- L1₀-ordered AuAg, (110) surface plane, film thickness 10.3 Å: PET-OMat-S (machine-learned potential) surface energy σ 0.8 J/m2